Calculated properties

According to r2SCAN, Sr4HfIr2TaO12 [R-3] has a magnetization M of 0.1 μ_B/atom.
At the r2SCAN+rVV10 level, ScSbO4 [Pnc2, orthorhombic] shows a mass density of 5.54 g/cm^3 and a cohesive energy of 5.69 eV atom⁻¹.
According to r2SCAN, AlCrVO7 [P-1, triclinic] has a modulus of rigidity (G) of 38 GPa and a Young modulus of 102 GPa.
According to r2SCAN, Cs2KCu44Ag6 [P-3, trigonal] has a mass density of 7.00 g/cm^3, an energy above the convex hull of competing phases of 39 meV per atom, a cohesive energy of 3.56 eV atom⁻¹ and a Fermi-level density of states of 0.32 per eV per atom.
At the r2SCAN level, Mg4In34CrSnN40 [Pm, monoclinic] shows a ΔH_f of -0.2 eV atom⁻¹.
At the harmonic phonons in HSE06 (with PBEsol+U's Born charges) level, pyrochlore Y2V2O7 shows a lowest HSE06 optical phonon frequency at Γ (negative if imaginary) of 57 cm⁻¹, a HSE06 highest zone-center phonon frequency without the non-analytical correction of 774 cm⁻¹, a minimum phonon frequency over cell-doubling q-points from HSE06 (negative values denote imaginary frequencies) of -52 cm⁻¹, a HSE06 imaginary soft-mode frequency (most negative value, 0 if none) of -52 cm⁻¹ and a highest HSE06 phonon frequency of 797 cm⁻¹.
According to r2SCAN, BaIrZn3 [Imma] has a magnetization M of 0.0 μ_B/atom.
At the r2SCAN+rVV10 level, K3Mg2SbO6 [C2/m] shows a magnetization M of 0.0 μ_B/atom.
According to r2SCANh, AuTi15O32 [P-1, triclinic] has a mass density of 4.74 g/cm^3 and an energy above the convex hull of competing phases of 48 meV per atom.
Experiment gives Cu2HgSnSe4 (I-42m) a band gap of 0.17 eV (stannite, 300 K, direct). At the r2SCAN level, stannite Cu2HgSnSe4 [I-42m] shows a calculated band gap of 0.0 eV.
At the r2SCAN level, Ca4Y2InO4 [I4/mmm] shows a magnetization M of 0.0 μ_B/atom.
According to r2SCAN, SmTc2Si2 [I4/mmm, tetragonal] has a mass density of 7.65 g/cm^3, an energy above the convex hull of competing phases of 33 meV per atom and a Fermi-level density of states of 0.87 per eV per atom.